Calculated properties

Ag2CuSn (P4/mmm)
functional: DFT-r2SCAN
stiffness matrix element C$_{11}$: 123 GPa
stiffness matrix element C$_{12}$: 96.3 GPa
stiffness matrix element C$_{13}$: 78.8 GPa
stiffness matrix element C$_{33}$: 129 GPa
stiffness matrix element C$_{44}$: 29.1 GPa
stiffness matrix element C$_{66}$: 42.7 GPa

PdRuW (Cmcm)
functional: DFT-r2SCAN
stiffness matrix element C$_{11}$: 348 GPa
stiffness matrix element C$_{12}$: 230 GPa
stiffness matrix element C$_{13}$: 242 GPa
stiffness matrix element C$_{22}$: 442 GPa
stiffness matrix element C$_{23}$: 166 GPa
stiffness matrix element C$_{33}$: 455 GPa

CoC8O4F4·4H2O (P-1)
functional: r²SCAN+U+rVV10
stiffness matrix element C$_{45}$: 5.8 GPa
stiffness matrix element C$_{46}$: -2.6 GPa
stiffness matrix element C$_{56}$: -7.6 GPa

Ba$_4$Ga$_3$Ir (Pmm2)
functional: DFT-r2SCAN
stiffness matrix element C$_{11}$: 59.9 GPa
stiffness matrix element C$_{12}$: 12.6 GPa
stiffness matrix element C$_{13}$: 18.0 GPa
stiffness matrix element C$_{22}$: 49.8 GPa
stiffness matrix element C$_{23}$: 26.2 GPa
stiffness matrix element C$_{33}$: 27.5 GPa

NbPt$_6$Sc (P4/mmm)
functional: DFT-r2SCAN
stiffness matrix element C$_{11}$: 362 GPa
stiffness matrix element C$_{12}$: 186 GPa
stiffness matrix element C$_{13}$: 183 GPa
stiffness matrix element C$_{33}$: 356 GPa
stiffness matrix element C$_{44}$: 134 GPa
stiffness matrix element C$_{66}$: 139 GPa

AgBr$_3$GaI (P1)
functional: r²SCAN+rVV10
stiffness matrix element C$_{24}$: -1.6 GPa
stiffness matrix element C$_{25}$: 1.1 GPa
stiffness matrix element C$_{26}$: 1.4 GPa
stiffness matrix element C$_{34}$: -0.8 GPa
stiffness matrix element C$_{35}$: 1.4 GPa
stiffness matrix element C$_{36}$: 0.5 GPa

SiZnZr (Pnma)
functional: DFT-r2SCAN
stiffness matrix element C$_{11}$: 256 GPa
stiffness matrix element C$_{12}$: 84.4 GPa
stiffness matrix element C$_{13}$: 72.6 GPa
stiffness matrix element C$_{22}$: 247 GPa
stiffness matrix element C$_{23}$: 91.2 GPa
stiffness matrix element C$_{33}$: 200 GPa

Ta$_4$W (I4/m)
functional: DFT-r2SCAN
stiffness matrix element C$_{16}$: 11.3 GPa

C12H19NO4 (P21)
functional: r²SCAN+rVV10
stiffness matrix element C$_{46}$: -0.5 GPa

AgCuAs2O6 (C2/c)
functional: DFT-r2SCAN
remark: elastically unstable
stiffness matrix element C$_{46}$: -11.6 GPa

europium aluminum borate (C2)
functional: DFT-r2SCAN
stiffness matrix element C$_{46}$: -3.4 GPa

GaMnNiZn (F-43m)
functional: DFT-r2SCAN
stiffness matrix element C$_{11}$: 136 GPa
stiffness matrix element C$_{12}$: 131 GPa
stiffness matrix element C$_{44}$: 97.1 GPa